Computed values

crystal, symmetry, system, functional, margin from the conduction edge up to the lowest empty d level by G0W0 from r2SCAN+U [eV]
orthorhombic Ti₂VO₄, No. 43, start: r²SCAN+U, spin-polarised G0W0 from r²SCAN+U, 0.00
orthorhombic Li₃CrO₄, No. 31, start: r²SCAN+U, spin-polarised G0W0 from r²SCAN+U, 0.00